At the r²SCAN+rVV10 level, the band of the Si-O stretch of OH bonded to Si (mixed with the motion of the slab's own bonds; bend of OH bonded to Si; the higher in wavenumber of 2 such; 5 modes per cell) at the reacting site after the step O-H* + HfCp2Cl2 → O-Hf(C5H5)2Cl* + HCl on α-cristobalite SiO2(101) with 4.9 single silanols per nm² (1.6 nm² cell) (remark: such values missed their lab check in r2SCAN+rVV10; the product may have lower forms) shows a mean harmonic wavenumber weighted by IR intensity of 961 cm-1 and a harmonic vibrational frequency upon H-to-D isotopic substitution of 936 cm-1.

At the r²SCAN+rVV10 level, the band of the Si-N stretch of NH2 bonded to Si (3 modes per cell) at the reacting site before the step N-H* + SiMe3(NMe2) → N-SiMe3* + HNMe2 on Si(100)-2×1 saturated with one NH2 and one H per dimer (NH2 groups aligned on one side of the row) (1.2 nm² cell) shows a mean harmonic wavenumber weighted by IR intensity of 810 cm-1 and a harmonic vibrational frequency upon H-to-D isotopic substitution of 770 cm-1.

At the HSE06 at r²SCAN's lattice level, a tellurium dopant on a phosphorus site next to hydrogen at an interstitial site in zinc-blende GaP (space group #216) (charge 0, C3v symmetry, local vibrational mode: the 2nd highest of 2, a bend or wag of H across its bond to Ga, 2-fold degenerate) (remark: the cell may be too small) shows a harmonic frequency calculated in the 64-atom host supercell with one k-point of 853 cm-1.

At the DFT (PBEsol) level, the band of the rock of CH3 bonded to Si (the higher in wavenumber of 2 such; 2 modes per cell) at the reacting site after the step N-H* + SiMe3(NMe2) → N-SiMe2(NMe2)* + CH4 on β-Si3N4(0001) with 6.0 NH2 and 6.0 NH per nm² (1.5 nm² cell) (remark: such values missed their lab check in r2SCAN+rVV10; the product may have lower forms) shows a mean harmonic wavenumber weighted by IR intensity of 823 cm-1.

According to DFT (PBEsol), the band of the antisymmetric C-H stretch of CH3 bonded to N (2 modes per cell) at the reacting site after the step NMe2* → NMe* + CH3* (earlier: NMe2 is adsorbed alone) on bare Ru(0001) surface (1.0 nm² cell) (remark: such values missed their lab check in r2SCAN+rVV10; the product may have lower forms) has a mean harmonic wavenumber weighted by IR intensity of 2999 cm-1.

According to rev-vdW-DF2, the band of the Al-F stretch of F bonded to two Al (mixed with the symmetric Al-F stretch of F bonded to two Al; motion of the slab's own bonds; 20 modes per cell) on fluorinated α-Al2O3(0001), with 15.3 bridging F per nm² (1.4 nm² cell) (remark: such values missed their lab check in r2SCAN+rVV10) has a mean harmonic wavenumber weighted by IR intensity of 635 cm-1.

According to rev-vdW-DF2, the band of the symmetric C-H stretch of CH3 bonded to C (one mode per cell) at the reacting site after the step ZnEt2 → ZnEt* + Et* on bare Mo(110) (1.1 nm² cell) (remark: such values missed their lab check in r2SCAN+rVV10; the product may have lower forms) has a harmonic frequency ω of 2892 cm-1.

According to RPBE at r²SCAN's lattice, a substitutional tin impurity next to the carbon self-interstitial in cubic diamond (C) (charge -2, Cs symmetry, local vibrational mode: the highest of 6 found about its light atoms, mainly a stretch of C-C) (remark: the defect has a further local mode, which wasn't calculated) has a harmonic frequency ω of 1846 cm-1.

At the HSE06 at r²SCAN's lattice level, a sodium dopant on a zinc site next to a sulfur dopant on an oxygen site in B4 ZnO (charge +3, C1 but nearly Cs symmetry, local vibrational mode: the 3rd highest of 6 found about its light atoms, mostly of atoms other than the defect's S, in a phonon gap) (remark: its lab check passed, but had no case like this; further local modes may be missing) shows a harmonic frequency ω of 346 cm-1.

At the DFT (PBEsol) level, the band of the antisymmetric Hf-O stretch of OH bonded to two Hf (mixed with the antisymmetric Hf-O stretch of O bonded to two Hf and Mo; 2 modes per cell) at the reacting site before the step O-H* + O-MoO2Cl* → (O)2MoO2* + HCl (earlier: MoO2Cl2 binds at O-H and loses Cl as HCl) on hydroxylated (001) face of monoclinic-phase HfO2 with bridge-bonded OH at an areal density of 7.6 nm⁻² (1.1 nm² cell) (remark: such values missed their lab check in r2SCAN+rVV10; less sure, as it couples to atoms that were held) shows a mean harmonic wavenumber weighted by IR intensity of 522 cm-1.

According to HSE06 at r²SCAN's lattice, an iron dopant on a gallium site next to a magnesium dopant on a gallium site in wurtzite GaN (space group #186) (charge 0, Cs symmetry, local vibrational mode: the 2nd highest of 3, in a phonon gap) (remark: its lab check passed, but had no case like this) has a harmonic frequency ω of 372 cm-1.

At the r²SCAN+rVV10 level, the band of the wag of NH2 bonded to Hf (mixed with the rock of NH2 bonded to Hf; one mode per cell) at the reacting site before the step N-H* + N-Hf(NH2)3* → (N)2Hf(NH2)2* + NH3 (earlier: HfCl4 binds at N-H and loses Cl as HCl, then NH3 replaces the grafted group's Cl with NH2, releasing HCl (three times)) on (NH2 + H)/AlN(10-10) at full coverage (one NH2 atop each surface Al, one H atop each surface N) (0.9 nm² cell) (remark: less sure, as it couples to atoms that were held) shows a harmonic frequency ω of 401 cm-1.